Compound & Case & Functional & Remark & Initial-state ΔBE(O 1s) vs. the O mean in the defect-free film [eV] & Initial-state contribution to the O 1s binding energy shift, referenced to the same atom with no defect present [eV] \\
\hline
amorphous In-Ga-Zn oxide (In:Ga:Zn = 5:1:3) & O atom (bonded to 2 In and 1 Zn; to 2 In and 2 Zn without the defect; 2.73 Å from the defect) at an O vacancy holding one H (charge -1; as H on metal; the missing O was bonded to 1 In, 1 Ga and 1 Zn; nearest metals Zn at 1.5 Å, In at 2.1 Å, Ga at 2.5 Å, Zn at 3.3 Å and Zn at 3.4 Å) & r2SCAN meta-GGA & not checked against measurements; a learned potential made the glass; it may ionize in a larger cell; metals trap two of the electrons, and in HSE06 such forms are almost never as stable as charge +1; without the cell's charged background, about 0.2 eV higher per unit of positive charge; with the core hole its sign may differ & -0.49 & -0.36 \\
a-InGaZnO (In:Ga:Zn = 2:3:1) & O atom (bonded to 1 In and 2 Ga; 3.36 Å from the defect) at interstitial H (charge +1; as a hydroxyl; nearest metals Zn at 2.3 Å, Ga at 2.6 Å, In at 2.6 Å, In at 2.7 Å and Ga at 2.9 Å) & r2SCAN meta-GGA & not checked against measurements; a learned potential made the glass; without the cell's charged background, about 0.2 eV higher per unit of positive charge; with the core hole its sign may differ & 0.06 & 0.00 \\
a-InGaZnO (In:Ga:Zn = 1:4:1) & O atom (bonded to 1 In, 2 Ga and 1 Zn; 3.18 Å from the defect) at an O vacancy (charge 0; the missing O was bonded to 3 Ga; nearest metals Ga at 1.4 Å, Ga at 1.7 Å, Ga at 2.0 Å, Ga at 3.3 Å and Ga at 3.7 Å) & r2SCAN meta-GGA & not checked against measurements; a learned potential made the glass; includes a lasting rearrangement of the glass; with the core hole its sign may differ & 0.10 & 0.14 \\
a-InGaZnO (In:Ga:Zn = 3:1:1) & O atom (bonded to 2 In and 1 Ga; 3.80 Å from the defect) at an O vacancy with one H 3.9 Å away (charge -1; as H on metal; the missing O was bonded to 2 In and 1 Zn; the metals nearest to the vacant site are Ga at 1.1 Å, Zn at 1.8 Å, Zn at 2.0 Å, In at 3.3 Å and Zn at 3.4 Å) & r2SCAN meta-GGA & not checked against measurements; a learned potential made the glass; it may ionize in a larger cell; metals trap two of the electrons, and in HSE06 such forms are almost never as stable as charge +1; without the cell's charged background, about 0.2 eV higher per unit of positive charge; with the core hole its sign may differ & -0.71 & -0.16 \\